First-principles data

| crystal | functional | Hirshfeld charge on the Cu in the first reactant [e] | Si-Si distance (reacting bond in the second reactant) [Å] | Si-Si Mayer bond order (reacting bond in the second reactant) | Hirshfeld charge on the Si at the reaction site in the second reactant [e] |
|---|---|---|---|---|---|
| gas-phase oxidative addition CuCp + Si2H6 → Cu(SiH3)2Cp | ωB97X-D3(BJ) | 0.42 | 2.33 | 0.95 | 0.2 |